Simulation summary

Task: estimate the PBEsol result for polar orthorhombic (Pca21) HfO2 ((011) film, biaxial strain ε = +2%, uniform switching, oxygen passing through the cation planes via the Pbcm structure) (remark: the same calculation in r2SCAN+rVV10 missed its lab check; real films switch at far lower fields).
Answer: intrinsic coercive field from the maximum slope of the switching path, forward 16.9 MV/cm and intrinsic coercive field from the maximum slope of the switching path, backward 16.9 MV/cm